{"formula": "SnGe3Se3Te", "sg": "Pm", "case": "-2.4% biaxial strain in the (001) plane", "xc": "r2SCAN+rVV10", "longest distance from Ge to its first shell of neighbours [Å]": 2.762, "strain normal to the (001) plane [%]": 1.151}
{"formula": "Si₄C₃Ge", "sg": "Pmm2", "case": "under biaxial strain of +1% in the (001) plane", "xc": "DFT-r2SCAN", "remark": "doubtful: the k-mesh, or the interpolation on it, may be too coarse", "longest distance from Ge to its first shell of neighbours [Å]": 2.331}
{"formula": "SnGe5Si2", "sg": "Cmm2", "case": "+1.5% biaxial strain in the (001) plane", "xc": "DFT-r2SCAN", "longest distance from Ge to its first shell of neighbours [Å]": 2.595, "strain normal to the (001) plane [%]": -1.107}
{"formula": "SiGe", "sg": "Fmmm", "case": "at 2 GPa", "xc": "DFT-r2SCAN", "longest distance from Ge to its first shell of neighbours [Å]": 2.408, "change in volume [%]": -2.419}